First-principles data

Compound & Symmetry & Case & Method & Remark & Result \\
\hline
Si0.5Ge0.5(100)-(2×1) slab with every dimer atom bonded to a single H & - & etch step (*Ge)(*Si)SiH2 + H(g) → (*Si)SiH3 + *Ge• (H• breaking the Si-Ge back bond, from the Si side; once the site has reacted with 1 H2), initial bond lengths of one Si at the site: Si–H 1.49 and 1.49 Å, Si–Si 2.35 Å, Si–Ge 2.39 Å, 1.22 nm² surface cell & HSE06-D3(BJ)//r²SCAN+rVV10 with a ωB97M-V cluster correction & not checked against measurements; one random arrangement of the alloy & energy of reaction, separated reactants to product -1.21 eV \\
an extra N atom in amorphous W2N & - & in one cell, at the highest saddle of the easiest endless path, with nearby atoms W 1.96, W 2.00, W 2.25, W 2.30, W 2.33 Å away & r2SCAN & a learned potential made the glass & QTAIM charge on N -1.54 e; approximate partial volume of N 6.3 Å³; maximum atomic displacement in the host (occurring for W) 0.42 Å \\
CoSi & #198 & point defect O_i & RPBE + defect scattering theory & not checked against measurements; only the initial slope, as a whole at.% may add far less; it's magnetic in only some functionals; may not be converged with the cell's size & dρ_0/dc (c → 0) 657 μΩ cm per at.% \\
HO2⁻ binding to [Ru(H2O)6]³⁺ in water (giving [Ru(HO2)(H2O)5]²⁺ + H2O) & - & ligand, in any protonation state: peroxide & LC-ωPBE-D3(BJ)/SMD//B3LYP-D4 with no outer waters & the same calculation in ωB97M-V/SMD missed its lab check; the method's mean absolute error on like measurements is 8.8 log units & log10 K_assoc at T = 25 °C 28.5 \\
amorphous SiO2 with 4.1 OH per nm² & - & band of the N-C stretch of CH3 bonded to N (mixed with the skeletal bend at Hf bonded to three N and O; N-C stretch of CH2 bonded to C and N; the higher in wavenumber of 2 such; 2 modes per cell) at the reacting site before the step O-H* + O-Hf(NEtMe)3* → (O)2Hf(NEtMe)2* + HNEtMe (earlier: Hf(NEtMe)4 binds at O-H and loses NEtMe as HNEtMe), 1.5 nm² cell & rev-vdW-DF2 & not checked against measurements; one small patch, and a learned potential made the glass & I_IR per cell (E ⊥ surface) 0.9 km/mol \\
clean RuAl(110) & - & surface Ru atom (bonded to H, 6 Al and 4 Ru; 0.1 Å above the adsorbate-free surface's top heavy atom; one of 2 alike) beside reacted SiH3(NiPr2) (split into C6H15NSi (on Al and Ru) and 2 × H (on Ru)), 1.00 nm⁻² coverage & PBEsol ΔSCF on r²SCAN+rVV10 geometries & its lab check passed, but had no case like this; other products may be lower & ΔBE(Ru 3d5/2) vs. the substrate peak 0.01 eV \\
the reaction CH3NH2* → CH2NH2* + H* on Si-terminated tetragonal MoSi2(112) & - & - & RPBE//rev-vdW-DF2 & the barrier may be too low, as DFT didn't follow the whole path & activation energy from the adsorbed reactant 1.69 eV; transition-state energy referenced to the vapor-phase reactant 0.96 eV \\
gas-phase dissociative ionization e⁻ + NiF(acac) → NiF⁺ + acac + 2 e⁻ & - & acac: acetylacetonato & B2GP-PLYP-D3(BJ)//ωB97X-D3(BJ) & not checked against measurements & thermochemical onset at 0 K 13.63 eV \\
gaseous YCl2(OEt) & - & name: dichloro(ethoxo)yttrium & r²SCAN-D4//ωB97X-D3(BJ) & not checked against measurements & vertical ionisation energy (VIE) 9.63 eV; adiabatic ionization energy 9.19 eV; vertical EA 1.04 eV; adiabatic EA 1.17 eV; E(neutral) − E(anion) at the anion's equilibrium geometry 1.32 eV \\
an interstitial H2 molecule in amorphous InGaZnO4 of low density (5.24 g/cm³) & - & mean over sites beside voids, Fermi level at the conduction band minimum, against H2 gas & HISS & a learned potential made the glass; not checked against measurements & ΔE_f of undissociated H2 in the 0 charge state -0.05 eV \\
silicon dangling bond (three carbon neighbors) with added hydrogen near the interface between SiO2 and the polar faces of 4H-SiC & - & at a depth of 0.8 Å in 4H-SiC, measured from interface 1 between its Si face (0001) and SiO2 & HSE06 & one site in one model & net spin magnetic moment in charge state 0 0.00 μ_B \\
w-Al0.75Sc0.25N:In with In at 2.08% of cation sites & - & fully relaxed, one Al35Sc12InN48 SQS, uniform switching through the layered hexagonal (P6_3/mmc) structure & PBEsol & the same calculation in r2SCAN+rVV10 missed its lab check; real films switch at far lower fields & forward intrinsic coercive field (maximum-slope estimate from the switching path) 14.4 MV/cm; backward-switching intrinsic E_c, from the steepest gradient of the energy–polarization path 13.7 MV/cm \\
TiC & #225 & V_Ti–B complex, B next to 4 C, host C displaced off the lattice sites, including the vacancy's formation, B taken from B2H6 with release of H2, removed Ti referred to the pure element & r²SCAN+rVV10 on rescaled r²SCAN geometries & not checked against measurements & dissolution energy neglecting zero-point vibrations 5.54 eV; E_sol incl. r2SCAN ZPE 5.21 eV \\
gaseous ZnH(OEt) & - & name: ethoxohydridozinc & PBE0-D3(BJ)//ωB97X-D3(BJ) & not checked against measurements; the ion is at best metastable & adiabatic EA 0.00 eV; E(neutral) − E(anion) at the anion's equilibrium geometry 0.88 eV \\
AlSb & F-43m & O on Sb's site, charge -1, O relaxed off the site, no free-carrier scattering & HSE06 (partly with r²SCAN force constants) + T-matrix and Boltzmann transport & the same calculation in r2SCAN missed its lab check on dopants that give free carriers; the defect's scattering is probably a little low & lattice contribution to the thermal conductivity at 300 K with 1 × 10¹⁷ defects per cm³ 67.8 W/(m K); phononic thermal conductivity at 300 K with 1 × 10¹⁸ defects per cubic centimeter 61.9 W/(m K); phonon thermal conductivity at 300 K and a defect density of 1 × 10¹⁹ cm⁻³ 37.7 W/(m K); k_ph (300 K, defect conc. 1e20 cm⁻³) 12.1 W/(m K) \\
wurtzite AlN & P63mc & Ru on Al's site, net spin 0 μB at charge +1 and 1 μB at charge 0 & HSE06 & such energies were too low in their lab check & photon energy of vertical emission on electron capture at charge +1, if radiative 2.04 eV; vertical excitation energy from the defect level to the CBM, initial charge state 0 3.60 eV; vertical emission energy for radiative hole capture at charge state 0 2.00 eV; Franck-Condon photoionization energy for hole release from charge +1 3.55 eV \\
Al3Sc & Pm-3m & W migration by the vacancy mechanism, on Al's site, paired with a vacancy of Al & optB86b-vdW on r²SCAN geometries & the same calculation in r2SCAN missed its lab check & activation energy for diffusion with a frozen-in vacancy concentration 2.02 eV \\
NH2* → NH* + H* on Ru(0001) precovered with 5.9 × 10¹⁴ NH cm⁻² & - & surface cell area 1.02 nm² & r²SCAN+rVV10//rev-vdW-DF2 & the same calculation in rev-vdW-DF2 missed its lab check on clean surfaces' barriers; the layer rearranges into a lower form than its reference; counts from the reactant's rearranged layer & activation energy from the adsorbed reactant 1.01 eV \\
Pt & #225 & Pb substituting for Pt at the unstable stacking fault for 1/6[11-2] slip on (111) & r2SCAN & - & Bader charge on Pb at the site closest to the fault plane 0.94 e; shortest interatomic distance from Pb at the site adjacent to the fault plane (closest site) 2.815 Å; Q_Bader(Pb), far from the fault 0.97 e; shortest bond length of Pb in the bulk-like region away from the fault 2.819 Å; V_rel (far from the fault) 6.8 Å³ \\
neutral Bi atom interacting with a second neutral Bi atom in vacuum & - & lowest state found, head-on (180° c.m. scattering), c.m. energies & scalar-relativistic MP2 & not checked against measurements; lacks spin-orbit coupling, which matters here & r_min at 1 eV 2.134 Å; r_min at 3 eV 2.049 Å; r_min at 10 eV 1.872 Å; r_min at 30 eV 1.641 Å; r_min at 100 eV 1.356 Å \\
bixbyite In2O3 & Ia-3 & Al on In's site, on the In site with 6 O neighbours at a mean 2.19 Å, net spin 1 μB at charge +1 and 0 μB at charge 0, in a metastable form at charge 0 & DD-r²SCAN & from an extrapolated curve; such values missed their lab check & Franck–Condon relaxation energy in charge state +1 after a vertical transition from charge state 0 1.11 eV; Huang–Rhys factor in charge state +1, starting from the geometry of charge state 0 32 \\
cluster of 2 Sb atoms on Si(111) with each top Si atom bonded to one CH3 & - & unreacted adsorbed state & PBEsol & the same calculation in r2SCAN+rVV10 missed its lab check & energy of the heaped or upright form less the flat-lying form 0.02 eV \\
atomic H adsorbed on 4H-SiC(000-1), with one H on each top C atom & - & adsorbate density 1.02 nm^-2 & r²SCAN+rVV10 & - & distortion energy of the surface on adsorption 0.00 eV; adsorbate-surface interaction energy E_int at the adsorbed geometry -0.08 eV; nonlocal dispersion contribution to the adsorption energy -0.03 eV; ΔZPVE upon adsorption 0.02 eV; top harmonic vibrational wavenumber of the adsorbate 228 cm^-1 \\
a (111) superlattice of perovskite SrTiO3 and CaTiO3 & - & 3 and 1 cation planes in turn, stress-free, space group P1, pseudocubic axes a ≤ b ≤ c & PBEsol on r²SCAN+rVV10 geometries & not checked against measurements & ⟨Z*_aa⟩ of Sr 2.53 e; site-averaged b-axis Born effective charge of strontium 2.53 e; average Born effective charge of Sr along the c axis 2.53 e; ⟨Z*_aa⟩ of Ca 2.53 e; site-averaged b-axis Born effective charge of calcium 2.53 e; average Born effective charge of Ca along the c axis 2.53 e \\